DFT results

When Ba2Pt2Au [Immm, no. 71] is calculated with DFT (r2SCAN), the reflectance at a wavelength of 450 nm is 40 %, the reflectance at a wavelength of 550 nm is 41 %, the reflectance at a wavelength of 633 nm is 45 % and the reflectance at a wavelength of 650 nm is 46 %.

We ran DFT (r2SCAN) on Hf3Co2NiGa3 [P-62m, no. 189] and found that its shear modulus μ is 83.1 GPa, its modulus of elasticity is 213 GPa, its Poisson ratio is 0.28, its ρ_calc is 11.3 g cm⁻³, its inverse volume compressibility is 160 GPa and its universal anisotropy index A^U is 1.0.